First-principles data

AlGeO₃ (space group P3̄1m, no. 162) by PBEsol => average volume per atom 11.7 A^3/atom
La₂NiP₂ (space group I4/mmm, no. 139), biaxial ε∥ = +3%, (100) plane by HSE06 => average volume per atom 26.0 A^3/atom